Formula & Symmetry & Case & Functional & Remark & Result & experiment \\
\hline
HfTaSe3Te & Pm & neutral Se vacancy (site 4 of 6), 24-atom cell & PBE & - & average DOS within approximately ±0.4 eV of the Fermi level 0.514 states/eV per atom & - \\
TaV & Cmmm & (100) surface, 9.7 Å film & PBE & - & specific surface energy 2.36 J/m^2 & - \\
orthorhombic nickel silicide NiSi(001) & Pmmn & 4.7 Å film & RPBE & - & specific surface energy 1.63 J/m^2 & - \\
trigonal HfSSe & P3m1 & nanosheet, 4 layers & HSE06@PBE & doubtful & ionisation energy 6.17 eV & - \\
Ti2HfCN2 & P-3m1 & - & PBEsol & - & average DOS within approximately ±0.4 eV of the Fermi level 0.328 states/eV per atom & - \\
GeSi2N4 & P21/m & (010) surface, 5.9 Å film & PBE & - & ionisation energy 5.98 eV & - \\
wurtzite SiGe & P63mc & (11-20) surface, 7.9 Å film, hydrogen-capped & SevenNet-0 (machine-learned potential) & - & surface energy γ relative to the bulk crystal and gas-phase H2 0.140 J/m^2 & - \\
TaMoN2 & P3m1 & (11-20) surface, 6.1 Å film & PET-OMAD-S (machine-learned potential) & - & specific surface energy 1.30 J/m^2 & - \\
GeSi3 & Amm2 & under +0.75% of biaxial strain in the (11-20) plane & PBEsol & - & unit-cell edge length a 12.88 angstrom; b 3.858 angstrom; c-axis lattice parameter 6.756 angstrom & - \\
monoclinic ordered Sn0.4Ge0.6 & Cm & substitutional In on the Sn site (next to 1 Ge and 3 Sn), 12.5% In & r²SCAN+D3(BJ) & - & average DOS within approximately ±0.4 eV of the Fermi level 0.109 states/eV per atom & - \\
tetragonal rubidium iron arsenide RbFe2As2(101) & I4/mmm & 7.2 Å film & PBE & - & calculated band gap 0.00 eV & bulk RbFe2As2 (I4/mmm): band gap = 0 eV (a metal, no gap) \\
TaW & Cmmm & - & WC & doubtful: it includes the strain energy of another functional's geometry & formation enthalpy -0.05 eV/atom & - \\